First-principles data

Formula, Space group, Case, Functional, Remark, Result
clean W(110), -, "N atom (in C5H16NSi2; bonded to H and 2 Si, and to W of the surface) of reacted SiMe3(NHSiMe3) (split into C5H16NSi2 (on W) and CH3 (on W)), surface concentration Γ = 0.88 nm⁻²", RPBE ΔSCF on r2SCAN+rVV10 geometries, "its lab check passed, but had no case like this; other products may be lower", "core-level N 1s binding energy (from the Fermi level, calibrated to one measured line) 398.28 eV"
amorphous 5:1:3 indium-gallium-zinc oxide, -, "In atom (bonded to 5 O; 3.64 Å from the defect) at an O vacancy holding two H (charge +2; as one H on metal and a hydroxyl; the missing O was bonded to 3 In and 1 Ga; nearest metals Ga at 1.8 Å, In at 2.3 Å, In at 2.3 Å, In at 2.3 Å and In at 3.5 Å)", r2SCAN, "such values missed their lab check, which had only other elements; a learned potential made the glass", quadrupole coupling C_Q of ¹¹⁵In 142 MHz; field-gradient asymmetry η 0.52
Ta(NH2)Br* + H* → Ta(NH2)* + HBr* on the N-terminated ε-TaN(10-11) surface, -, -, rev-vdW-DF2, this method puts whole depositions too far uphill, reaction energy (each species adsorbed separately) 2.87 eV
bare Ir(111), -, "C atom (in CH3; bonded to 3 H, and to Ir of the surface) of the adsorbed product of the step Pt(MeCp)Me3 → Pt(MeCp)Me2* + Me*, coverage 0.98 per nm²", PBEsol ΔSCF on r2SCAN+rVV10 geometries, "its lab check passed, but had no case like this; the product may have lower forms", "core-level C 1s binding energy (from the Fermi level, calibrated to one measured line) 282.95 eV"
"methylated a-SiO2 slab modeling SiOCH, bearing 2.8 Si-CH3 groups and 1.4 OH groups per nm²", -, "reaction Mo(MeCp)(CO)2(NO) → Mo(MeCp)(CO)(NO)* + CO (Mo(MeCp)(CO)2(NO) = dicarbonyl(methylcyclopentadienyl)(nitrosyl)molybdenum), cell footprint 1.45 nm²", ωB97M-V//r2SCAN+rVV10, not checked against measurements; one patch of a glass that a learned potential made; the slab may have a lower form, reaction energy (from the separated reactants to the separated products) 0.72 eV
amorphous Si3N4 surface with 4.3 NH2 and 4.3 NH groups per nm², -, "surface Si atom (bonded to 4 N, and to O of the adsorbate; 1.7 Å below the adsorbate-free surface's top heavy atom) beside intact adsorbed butanal, surface concentration Γ = 0.86 nm⁻²", HSE06 ΔSCF on r2SCAN+rVV10 geometries, "its lab check passed, but had no case like this; one small patch, and a learned potential made the glass; the surface is metastable, as it has a lower form; at best metastable, as a reacted form is lower", "core-level Si 2p3/2 binding energy (from the vacuum level of the adsorbate-free surface, calibrated to one measured line) 105.50 eV; core-level Si 2p3/2 binding-energy shift (relative to the substrate's own line) 0.23 eV"
bare RuAl(110) surface, -, "N atom (bonded to 3 F, and to Ru of the surface) of intact adsorbed NF3, surface concentration Γ = 1.00 nm⁻²", RPBE ΔSCF on r2SCAN+rVV10 geometries, "its lab check passed, but had no case like this; at best metastable, as a reacted form is lower", "core-level N 1s binding energy (from the Fermi level, calibrated to one measured line) 403.82 eV"
amorphous TaN with one added Ti atom, -, "atom relaxed after insertion at the largest voids, unweighted mean over sites", PBEsol on r2SCAN geometries, not checked against measurements; a learned potential made the glass, solution energy (against bulk Ti) -1.45 eV
LiNbO3, R3c, "LiNbO3-type crystal, [1-100] shear loading on (0001), cell otherwise free to relax", RPBE, the same calculation in r2SCAN missed its lab check, ideal shear strength (first peak of the true stress) 2.30 GPa
solid Co(C9H15O2)3 (C9H15O2 has SMILES CCCCC(C(C)=O)=C(C)[O-]), -, "molecular crystal in the P-1 structure, primitive cell of 2 formula units", rev-vdW-DF2, "this method missed its lab check on differences between like compounds; probably too high, as the crystal has no thermal expansion or disorder; a very soft mode may overstate the entropy and pressure", sublimation entropy at 298 K and 1 bar 327 J/(mol K)
Mo(110) with adsorbed CH3CH2C(O)CHCHCCHCH, -, -, optB88-vdW//rev-vdW-DF2, the same calculation in rev-vdW-DF2 missed its lab check, "formation energy (against CH4(g), H2O(g) and H2(g)) 4.65 eV"
amorphous ternary oxide containing indium and zinc in a mole ratio of 1 to 2, -, "H atom (neighbours Zn at 1.62 Å (which has 3 O), Zn at 1.64 Å (3 O); nearest O at 2.60 and 2.81 Å) at an O vacancy holding one H (charge 0; as H on metal; the missing O was bonded to 3 Zn; nearest metals Zn at 1.6 Å, Zn at 1.7 Å, Zn at 2.8 Å, Zn at 3.1 Å and In at 3.2 Å)", r2SCAN, not checked against measurements; a learned potential made the glass; this form is never the stable one in HSE06, isotropic ¹H hyperfine coupling 9.3 MHz; principal ¹H hyperfine value (smallest in size) 7.7 MHz; principal ¹H hyperfine value (middle in size) 8.0 MHz; principal ¹H hyperfine value (largest in size) 12.1 MHz
zinc-blende SiGe, -, "interstitial carbon (C_i), an ordered alloy, charge +1, spin 1/2, about C2v symmetry, nucleus: Ge with 1 C at 1.88 Å and 2 Si at 2.33 Å, 1.88 Å from the atom with the most spin", HSE06, "sensitive to the k-mesh; rough, as it's sensitive to the k-mesh; the isotropic part lacks core polarization", principal ⁷³Ge hyperfine value (smallest in size) 13.6 MHz; principal ⁷³Ge hyperfine value (middle in size) 13.9 MHz; principal ⁷³Ge hyperfine value (largest in size) 14.9 MHz
the gas-phase dissociative ionization e⁻ + Se(OEt)2 → Se(OEt) + OEt⁺ (rearranged) + 2 e⁻, -, -, CCSD(T)//ωB97X-D3(BJ), not checked against measurements, thermochemical threshold energy at 0 K 8.83 eV
the gas-phase abstraction GaF3 + SiH3 → GaF2 + SiH3F, -, -, transition-state theory with Eckart tunneling on ωB97M-V//ωB97X-D3(BJ), "overstated, as the saddle lies below the reactants", "log10 of the rate constant in cm³ molecule⁻¹ s⁻¹ (100 °C, high-pressure limit) -9.4; log10 of the rate constant in cm³ molecule⁻¹ s⁻¹ (200 °C, high-pressure limit) -9.5; log10 of the rate constant in cm³ molecule⁻¹ s⁻¹ (300 °C, high-pressure limit) -9.9; log10 of the rate constant in cm³ molecule⁻¹ s⁻¹ (400 °C, high-pressure limit) -10.2"
CH3CH(CH3)OH on the Si-terminated (111) surface of C54-phase TiSi2, -, -, optB88-vdW//rev-vdW-DF2, the same calculation in rev-vdW-DF2 missed its lab check on binding energies, harmonic free energy of adsorption at 10 Pa (200 °C) 0.59 eV; harmonic free energy of adsorption at 10 Pa (300 °C) 0.83 eV; harmonic free energy of adsorption at 10 Pa (400 °C) 1.07 eV
"OH-covered monoclinic HfO2(-111) (2.3 terminal OH nm⁻², 2.3 bridging OH nm⁻²)", -, "band of the Hf-Cl stretch of Cl bonded to Hf (mixed with the skeletal bend at Hf bonded to three Cl and three O; skeletal bend at Hf bonded to Cl and six O; one mode per cell) at the reacting site before the step O-HfCl3* + H2O → O-HfCl2(OH)* + HCl (earlier: HfCl4 binds at O-H and loses Cl as HCl), cell covering 1.3 square nanometres", rev-vdW-DF2, "not checked against measurements; less sure, as it couples to atoms that were held", "infrared intensity (per cell, field normal to the surface) 15 km/mol"
product complex of the gas-phase reaction Hf(CH3O)(MeCp)2(CH3) + HOSiH2OSiH2OH → Hf(OSiH2OSiH2OH)(CH3O)(MeCp)(CH3) + MeCpH, -, singlet; second reactant: a molecular model of a pair of neighbouring silanols; surface modeled: silica; MeCpH: 1-methylcyclopentadiene, PBE0-D3(BJ)//ωB97X-D3(BJ), not checked against measurements, enthalpy at 298 K relative to the separated reactants -74.4 kJ/mol
the gas-phase dissociative electron attachment e⁻ + GeCl3(NCO) → GeCl2(NCO) + Cl⁻, -, -, ωB97M-V//ωB97X-D3(BJ), not checked against measurements, thermochemical threshold energy at 0 K 0.26 eV
GaN(10-10) passivated with one NH2 group on every outermost Ga and one H atom on every outermost N, -, "band of the antisymmetric Ga-N stretch of NH bonded to three Ga (mixed with the skeletal bend at NH bonded to three Ga; skeletal bend at Ga bonded to four N; 11 modes per cell), cell covering 1.0 square nanometres", r2SCAN+rVV10, "not checked against measurements; less sure, as it couples to atoms that were held", "infrared intensity (per cell, field normal to the surface) 3.3 km/mol"
bare TiN(100) surface, -, "reaction [C2H3O2]* + Mo(NtBu)2(NMe2)2 → NMe2* + [C2H3O2]Mo(NtBu)2(NMe2)* (Mo(NtBu)2(NMe2)2 = bis(tert-butylimido)bis(dimethylamido)molybdenum) at a full inhibitor layer of acetic acid (bound by AcOH → C2H3O2* + ½ H2; 5.6 per nm²), less one molecule per cell,, cell footprint 1.78 nm²", rev-vdW-DF2//r2SCAN+rVV10, not checked against measurements; other bonds change too, transition-state energy (relative to the separated reactants) 1.38 eV; activation barrier (from the adsorbed state) 2.33 eV; reaction energy (from the separated reactants to the adsorbed products) 0.16 eV
the gas-phase reaction CH3Br → CH3 + Br, -, -, a collision-limit estimate on ωB97M-V//PBE0-D3(BJ) with Lindemann falloff, not checked against measurements, "log10 of an upper bound on the rate constant in s⁻¹ (300 °C, in 100 Pa of N2) -13.5"
interstitial oxygen near the interfaces of a HfO2/SiO2 bilayer dielectric on Si(001), -, "0.8 Å into the Si from interface 1, the upper (001) face of Si against SiO2, bonded to 2 Si at charge 0", HSE06, one site in one model; shallow levels aren't counted, stable charge across the gap of Si 0.00 e
amorphous 5:1:6 indium-gallium-zinc oxide, -, "O atom (of a hydroxyl; neighbours Zn at 1.99 Å (which has 4 O), In at 2.28 Å (6 O), In at 2.38 Å (4 O); H at 0.975 Å; 0.97 Å from the defect) at interstitial H (charge -1; as a hydroxyl; nearest metals Zn at 2.4 Å, In at 2.6 Å, In at 2.8 Å, In at 2.9 Å and In at 3.1 Å)", r2SCAN, "such values missed their lab check; a learned potential made the glass; metals trap two of the electrons, and in HSE06 such forms are almost never as stable as charge +1; includes a lasting rearrangement of the glass", quadrupole coupling C_Q of ¹⁷O -5.44 MHz; field-gradient asymmetry η 0.57
a-In2O3 with interstitial H, -, "180-atom cell, configuration 3", HSE06 (relaxed in HSE06) + transition-state theory with r2SCAN prefactors, "a learned potential made the glass; the activation energy is too high, to judge by measurements", "log10 of the defect's diffusivity in cm²/s (charge +1, at 100 °C) -18.5; log10 of the defect's diffusivity in cm²/s (charge +1, at 200 °C) -15.0; log10 of the defect's diffusivity in cm²/s (charge +1, at 300 °C) -12.6; log10 of the defect's diffusivity in cm²/s (charge +1, at 400 °C) -11.0"
the gas-phase reaction Ta(NtBu)(OtBu)3 → Ta(NtBu)(OtBu)2 + OtBu, -, -, ωB97M-V//PBE0-D3(BJ), not checked against measurements, bond dissociation enthalpy at 298 K 487.6 kJ/mol; Gibbs energy of reaction at 298 K and 1 bar 419 kJ/mol; Gibbs energy of reaction at 500 K and 1 bar 371 kJ/mol; Gibbs energy of reaction at 700 K and 1 bar 322 kJ/mol
gas-phase dissociative ionization e⁻ + IrCp(CO)(OH2) → IrCp(CO)⁺ + H2O + 2 e⁻, -, -, B2GP-PLYP-D3(BJ)//ωB97X-D3(BJ), not checked against measurements, thermochemical threshold energy at 0 K 7.88 eV
the gas-phase dissociation MgCpH → MgH + Cp, -, -, r2SCAN-D4//ωB97X-D3(BJ), not checked against measurements, bond dissociation energy at 0 K 3.50 eV
gas-phase reaction VBr4 + H2O → VBr3(OH) + HBr, -, -, transition-state theory on PBE0-D3(BJ), not checked against measurements; the barrier from the reactants' complex may be much higher, log10 of the rate per molecule in s⁻¹ under 100 Pa of the co-reactant (200 °C) -1.3; log10 of the rate per molecule in s⁻¹ under 100 Pa of the co-reactant (300 °C) -0.5; log10 of the rate per molecule in s⁻¹ under 100 Pa of the co-reactant (400 °C) 0.0
amorphous Ga2O3 (a-Ga2O3), -, "O atom (bonded to 3 Ga at 1.81 to 1.99 Å), defect-free, melt-quenched sample 3", LAK on r2SCAN geometries, such values missed their lab check; a learned potential made the glass, quadrupole coupling C_Q of ¹⁷O 6.31 MHz
GeTe, R3m, "cleavage on the (11-20) plane, polar rhombohedral structure, cut between atomic planes 2.09 Å apart, with Ge and Te outermost on both sides", r2SCAN, -, traction (at a rigid opening of 0.15 Å) 3.83 GPa; traction (at a rigid opening of 0.3 Å) 6.08 GPa; traction (at a rigid opening of 0.45 Å) 7.21 GPa; traction (at a rigid opening of 0.6 Å) 7.48 GPa; traction (at a rigid opening of 0.8 Å) 7.03 GPa; traction (at a rigid opening of 1.05 Å) 5.86 GPa
"CH3N(CH)CHCHN(CH2)CH2 on Ni-terminated δ-Ni2Si(100), axes b < a < c", -, -, rev-vdW-DF2, this method missed its lab check, "formation energy (against CH4(g), NH3(g) and H2(g)) 6.66 eV"